{"formula": "Si", "case": "carbon at an interstitial site next to oxygen at an interstitial site, M_tot = 1 μ_B at q = +1, M_tot = 0 μ_B at q = 0", "xc": "r²SCAN + one-dimensional multiphonon theory with HSE06 coupling", "remark": "other routes probably dominate; such values missed their lab check badly, and real capture can be far faster", "electron trapping cross-section at room temperature, direct multiphonon mechanism, trap charge +1 before capture [cm²]": 2e-20, "hole trapping cross-section at room temperature, direct multiphonon mechanism, trap charge 0 before capture [cm²]": 3.1e-15}
{"formula": "GaN", "case": "iridium at an interstitial site, M_tot = 0 μ_B at q = +1, M_tot = 1 μ_B at q = 0", "xc": "HSE06 + one-dimensional multiphonon theory", "remark": "a lower electronic state was found; other routes probably dominate; such values missed their lab check badly, and real capture can be far faster", "electron trapping cross-section at room temperature, direct multiphonon mechanism, trap charge +1 before capture [cm²]": 7e-15, "electron trapping cross-section at 150 K, direct multiphonon mechanism, trap charge +1 before capture [cm²]": 1.3e-14, "electron trapping cross-section at 450 K, direct multiphonon mechanism, trap charge +1 before capture [cm²]": 4.5e-15, "electron capture coefficient Cn at room temperature by direct multiphonon capture, initial charge state +1 [cm³/s]": 1.8e-07, "apparent activation energy for thermally activated electron capture, from σn(T) near 300 K, capture at charge +1 [eV]": -0.03}
{"formula": "monoclinic HfO2", "sg": "P21/c", "case": "Sn on Hf's site next to a vacancy of O, on the O site with 3 Hf neighbours at a mean 2.08 Å, net spin 0 μB at charge +2 and 1 μB at charge +1, in a metastable form at charge +1", "xc": "r²SCAN + one-dimensional multiphonon theory with HSE06 coupling", "remark": "one charge is never the lowest (negative U); near or past the s-wave limit, so it only shows fast capture; such values missed their lab check badly, and real capture can be far faster", "electron trapping cross-section at room temperature, direct multiphonon mechanism, trap charge +2 before capture [cm²]": 1.5e-13}
{"formula": "InGaZnO4", "sg": "P2/m", "case": "Sb on Ga's site, with its cations ordered, net spin 0 μB at charge +2 and 1 μB at charge +1", "xc": "DD-r²SCAN + one-dimensional multiphonon theory with HSE06 coupling", "remark": "one charge is never the lowest (negative U); from an extrapolated curve; near or past the s-wave limit, so it only shows fast capture; such values missed their lab check badly, and real capture can be far faster", "electron trapping cross-section at room temperature, direct multiphonon mechanism, trap charge +2 before capture [cm²]": 4.3e-12}